DFT results

Ba4Al3Ge5 (P-6m2) was studied in r²SCAN, where its imaginary part of the dielectric constant due to interband transitions at 0.5 eV equals 9.0, its imaginary part of the dielectric constant due to interband transitions at 0.75 eV equals 16, its imaginary part of the dielectric constant due to interband transitions at 1 eV equals 18, its imaginary part of the dielectric constant due to interband transitions at 1.25 eV equals 12, its imaginary part of the dielectric constant due to interband transitions at 1.5 eV equals 10 and its imaginary part of the dielectric constant due to interband transitions at 2 eV equals 12.

Zr2Co3Ir (R-3m) was studied in r²SCAN, where its second-order elastic constant C11 equals 314 GPa, its second-order elastic constant C12 equals 154 GPa, its second-order elastic constant C13 equals 126 GPa, its second-order elastic constant C33 equals 195 GPa, its second-order elastic constant C44 equals 82.6 GPa and its second-order elastic constant C14 equals 17.3 GPa.

Within r2SCAN+rVV10, CsNaPb2Cl6 (R3) is found to have an electron effective mass in the ab plane of 1.1 m_0 and an electron effective mass along c of 0.71 m_0.

Cu2Au4Al (I4/mmm) was studied in r²SCAN (remark: metallic, and in good metals electrons carry most of the heat), where its K/G equals 3.99, its speed of longitudinal sound waves equals 3.67 km/s, its transverse sound velocity equals 1.59 km/s, its Debye sound velocity vD equals 1.79 km/s, its θD equals 210 K and its minimum lattice contribution to the thermal conductivity equals 0.59 W m-1 K-1.

Ba4CdIn (P4/mmm) was studied in r²SCAN, where its Js equals 0.012 T and its Fermi-level spin polarization equals -3 %.

Gd3FeO6 (Cmc21) was studied in r2SCAN+U, where its mean combined spin moment of each Fe atom and the polarization it induces equals 5 Bohr magnetons.

Within r²SCAN, HfTi2As2 (P4/mbm) is found to have a ΔHf of -0.94 eV atom⁻¹.

Sr2AgSi3 (Fddd) was studied in r²SCAN, where its mean atoms-in-molecules (AIM) charge on Sr equals 1.39 e, its mean atoms-in-molecules (AIM) charge on Ag equals -0.69 e and its mean atoms-in-molecules (AIM) charge on Si equals -0.70 e.

The 99Ru Mössbauer spectrum of Sr2Ru2GeN (Immm) was studied in r²SCAN, where its ruthenium isomer shift referenced to metallic ruthenium equals -0.15 mm/s, its signed quadrupole coupling constant (QCC) of Ru equals -1.12 mm/s, its electric field gradient Vzz at Ru equals -14.5 ×10²¹ V/m² and its (Vxx − Vyy)/Vzz at the Ru site equals 0.50.

Within r²SCAN, LuCrB4 (Pbam) is found to have a ΔHf of -0.73 eV atom⁻¹.

Within r²SCAN, U2RuGa8 (P4/mmm) is found to have a ΔHf of -0.43 eV atom⁻¹.

Within r²SCAN, Al2UO6 (C2/m) is found to have a nearest-neighbour Al–O distance of 1.85 Å and a nearest-neighbour U–O distance of 2.02 Å.

Within r²SCAN, Zr6RhBi (Pm-3) is found to have a ΔHf of -0.30 eV atom⁻¹.

Within r²SCAN, Sc2IrGa3 (Fmmm) is found to have an average volume per atom of 17.2 Å3/atom.

Within r2SCAN+rVV10 shifted to the HSE06 gap, C6H4AgN5 (P-1) is found to have an absorption threshold for vertical transitions at α = 1 μm⁻¹ of 4.07 eV, a calculated energy difference ΔE (absorption onset minus band gap) of 0.07 eV, an absorption threshold for vertical transitions at α = 10 μm⁻¹ of 4.34 eV, a direct absorption coefficient at 589 nm of 0.00 per μm and an ideal solar cell efficiency for a 0.5 μm thick absorber with direct absorption only of 0.0 %.

TaV2Pt (P4_2/mmc) was studied in r²SCAN, where its V–V nearest-neighbor distance equals 2.43 Å, its Ta–Ta nearest-neighbor distance equals 2.53 Å and its nearest-neighbour V–Pt distance equals 2.74 Å.

Sr2Ir4InSn3 (P-4m2) was studied in r²SCAN, where its ωp equals 3.61 eV, its root-mean-square Fermi velocity equals 5.06 ×10⁵ m/s, its product of resistivity and mean free path equals 19.9 ×10⁻¹⁶ Ω m², its plasma frequency along the direction where it is lowest equals 2.79 eV, its ħω_p (max) equals 3.95 eV and its resistivity–mean free path product along the best axis equals 16.3 ×10⁻¹⁶ Ω m².

SrZrO3 (C2/m) was studied in r2SCAN with spin–orbit coupling, where its SOC-induced valence-band spin splitting equals 0.00 meV, its linear-in-k valence-band spin-splitting parameter equals 0.00 eV Å, its magnitude of the conduction-band spin splitting equals 0.00 meV and its conduction band spin splitting parameter αc equals 0.00 eV Å.

PtSbSe4 (C2/m) was studied in r2SCAN+rVV10, where its average volume of platinum atoms by Bader partitioning equals 17.7 Å^3, its average volume of antimony atoms by Bader partitioning equals 19.7 Å^3 and its average volume of selenium atoms by Bader partitioning equals 26.6 Å^3.

Within r2SCAN+rVV10, GdScSb (P4/nmm) is found to have a net magnetic moment μ of 0.16 μ_B/atom.

Ag5Zn (P4/mmm) was studied in r²SCAN, where its G equals 28.9 GPa, its Young's modulus E equals 79.5 GPa, its Poisson ratio (ν) equals 0.37, its ρ_calc equals 10 g/cm^3, its modulus of hydrostatic compression equals 105 GPa and its A^U equals 2.0.

Within r2SCAN+rVV10, RuCuSb6 (C2/m) is found to have an electric field gradient Vzz at Ru of 2.61 ×10²¹ V/m², a (Vxx − Vyy)/Vzz at the Ru site of 0.85, a magnitude of the Ru quadrupole coupling constant of 29.1 MHz, a max. NQR freq. (Ru) of 7.87 MHz, an electric field gradient Vzz at Cu of 0.77 ×10²¹ V/m² and a (Vxx − Vyy)/Vzz at the Cu site of 0.95.

TlBa2FeO5 (Cmc2_1) was studied in r2SCAN+U, where its electron effective mass for density of states calculations equals 0.48 m_0, its effective conduction band density of states (300 K) equals 8.2e+18 cm⁻³, its splitting between the lowest CB and the next like-spin CB equals 0.65 eV, its hole effective mass equals 14 m_0, its hole DOS effective mass equals 19 m_0 and its VB effective density of states at 300 K equals 2.1e+21 cm⁻³.

Ga2TiF6 (C2/m) was studied in r2SCAN+U+rVV10, where its 4s-projected electron count per Ga site in the occupied bands equals 1.8, its occupied Ga 4s band center relative to the valence band maximum equals -1.61 eV, its 4p-projected electron count per Ga site in the occupied bands equals 0.5, its occupied Ga 4p band center relative to the valence band maximum equals -3.71 eV, its 3d-projected electron count per Ti site in the occupied bands equals 1.7 and its occupied Ti 3d band center relative to the valence band maximum equals -5.47 eV.